Simulation summary

B2 NiAl (Pm-3m) (on the lattice of RuAl) was studied in PBE (remark: doubtful), where its average Fermi velocity equals 6.394 10⁵ m/s. AgInSn (Cm) (biaxially strained by +1% in the (010) plane) was studied in RPBE (remark: doubtful), where its average Fermi velocity equals 10.02 10⁵ m/s. rock-salt gadolinium monobismuthide (biaxially strained by -0.8% in the (111) plane) was studied in LDA, where its average Fermi velocity equals 7.222 10⁵ m/s and its highest spin magnetic moment among all atomic sites equals 7.039 μB. Within LDA (VWN), Ti₂PtCu (P4/mmm) (remark: doubtful) is found to have an average Fermi velocity of 2.477 10⁵ m/s. WGe (Pmma) was studied in PBE (remark: doubtful), where its average Fermi velocity equals 4.034 10⁵ m/s. Within PBE, CdMnO2 (R-3m) (at 10 GPa) is found to have an average Fermi velocity of 2.434 10⁵ m/s and a highest spin magnetic moment among all atomic sites of 4.283 μB. Within PW91, WN (P63mc) (remark: doubtful) is found to have an average Fermi velocity of 3.867 10⁵ m/s. AlInP₂ (P4/mmm) was studied in PBEsol (remark: doubtful), where its average Fermi velocity equals 5.601 10⁵ m/s. Within PBE, HgHfNSb (P3m1) (using the HgTiNSb cell parameters) is found to have an average Fermi velocity of 3.645 10⁵ m/s. Within PBE, LiIr (P-6m2) (sheared by +6.75% between the [0001] and [11-20] axes) (remark: doubtful) is found to have an average Fermi velocity of 4.811 10⁵ m/s. Within PBE, ScVMnCo (P4mm) is found to have an average Fermi velocity of 2.359 10⁵ m/s. L12 AgAu₃ was studied in PBEsol, where its average Fermi velocity equals 10.04 10⁵ m/s, its G_VRH equals 30.45 GPa, its E_Hill equals 85.93 GPa, its C11 equals 184.8 GPa, its C12 equals 149.4 GPa and its C44 equals 43.77 GPa. Within SCAN, simple cubic arsenic is found to have an average Fermi velocity of 17.30 10⁵ m/s. Sn₂CGe (P-6m2) was studied in r2SCAN (remark: doubtful), where its average Fermi velocity equals 5.053 10⁵ m/s. Within LDA, InSn₃ (Fm-3m) (remark: doubtful) is found to have an average Fermi velocity of 10.88 10⁵ m/s. Within PBEsol, FeCo₂Ge (Fm-3m) (using the FeCo₂In cell parameters) is found to have an average Fermi velocity of 3.600 10⁵ m/s and a highest spin magnetic moment among all atomic sites of 2.920 μB. ZnSnN₂ (zinc tin nitride) (P-6m2) was studied in r²SCAN+rVV10 (remark: doubtful), where its average Fermi velocity equals 2.888 10⁵ m/s. Within PBE, MnFeNi₂ (I-4m2) ((001) plane strained biaxially by +3.6%, remaining dimensions unchanged) (remark: not the ground state) is found to have an average Fermi velocity of 2.918 10⁵ m/s and a highest spin magnetic moment among all atomic sites of 3.177 μB. FeCoMnNi (P4mm) (using the FeCoPtNi cell parameters) was studied in PBE (remark: doubtful), where its average Fermi velocity equals 2.351 10⁵ m/s. Within PBEsol, TlAlNP (R3m) (under 3 GPa pressure) (remark: doubtful) is found to have an average Fermi velocity of 7.894 10⁵ m/s. Within rSCAN, TaNbRu₂ (P4/mmm) (remark: doubtful) is found to have an average Fermi velocity of 4.076 10⁵ m/s. Within PBEsol, NiS (nickel sulphide) (P4₂/mmc) (using the PtS cell parameters) is found to have an average Fermi velocity of 1.607 10⁵ m/s, a G_VRH of 30.86 GPa, an E_Hill of 75.41 GPa, a C11 of 93.08 GPa, a C12 of 5.47 GPa and a C13 of 20.36 GPa. L12 Pd3Au (Pm-3m) (+1% biaxial strain in the (110) plane) was studied in PBE (remark: doubtful), where its average Fermi velocity equals 2.449 10⁵ m/s. Within TPSS, B11 TiAg (P4/nmm) (remark: doubtful) is found to have an average Fermi velocity of 3.715 10⁵ m/s. Within PBE, TlGaBi₂ (P4/mmm) (remark: doubtful) is found to have an average Fermi velocity of 8.952 10⁵ m/s. CsCl-type AlIr was studied in optB88-vdW, where its average Fermi velocity equals 3.738 10⁵ m/s. Within r2SCAN, NiPd (P-6m2) (remark: doubtful) is found to have an average Fermi velocity of 2.399 10⁵ m/s. Within PBE, α′-Ag₃In (remark: doubtful) is found to have an average Fermi velocity of 12.22 10⁵ m/s. B2 PdCu was studied in LDA (VWN), where its average Fermi velocity equals 3.674 10⁵ m/s. Within PBEsol, EuAu₂Sn (Fm-3m) is found to have an average Fermi velocity of 3.241 10⁵ m/s and a highest spin magnetic moment among all atomic sites of 6.603 μB. L12 Cu₃Ag (biaxially strained by +1% in the (001) plane) was studied in LDA (remark: doubtful), where its average Fermi velocity equals 8.522 10⁵ m/s. Cr3Te (Fm-3m) was studied in LDA (remark: doubtful), where its average Fermi velocity equals 2.498 10⁵ m/s.